Calculated properties

crystal, symmetry, functional, remark, result
HfAl4C5, "R-3m, rhombohedral", SevenNet-l3i5 (machine-learned potential), -, wavenumber of the lowest-lying optical phonon at the Brillouin zone centre (negative if imaginary) 95.07 cm^-1
NpAu2Ge2, "I4/mmm, tetragonal", DFT (LDA), not the ground state, wavenumber of the lowest-lying optical phonon at the Brillouin zone centre (negative if imaginary) 30.50 cm^-1
C16H10CdN4O2, "P-1, triclinic", rVV10, -, wavenumber of the lowest-lying optical phonon at the Brillouin zone centre (negative if imaginary) 20.72 cm^-1
ordered Sc0.5Ga0.25Al0.25N, "I-4, tetragonal", DFT-r2SCAN, -, wavenumber of the lowest-lying optical phonon at the Brillouin zone centre (negative if imaginary) 230.8 cm^-1; one-third of the trace of the high-frequency dielectric tensor 5.692; direction-averaged n(0) 2.386; optical birefringence (extraordinary minus ordinary) -0.023